Compound & Case & Theory & Remark & Binding energy E_b of the oxygen 1s level with respect to the vacuum level of the surface without adsorbates (calibrated to one measured line) [eV] & O 1s relative binding energy (substrate line set to zero) [eV] \\
\hline
hydroxylated monoclinic HfO2(-111) surface (2.3 terminal OH/nm², 2.3 bridging OH/nm²) & O atom (in C12H27HfO3; bonded to C and Hf) of the adsorbed product of the step O-H* + Hf(OtBu)4 → O-Hf(OtBu)3* + tBuOH, coverage 0.76 per nm² & HSE06 ΔSCF on r2SCAN+rVV10 geometries & its lab check passed, but had no case like this; the product may have lower forms & 536.14 & 0.94 \\